Calculated properties

ZnCd2MgTe4 (space group P-42m) / HSE06 hybrid DFT / computed direct band gap 1.999 eV / directional harmonic mean hole mass ⟨1/mh*⟩⁻¹ 0.280 m₀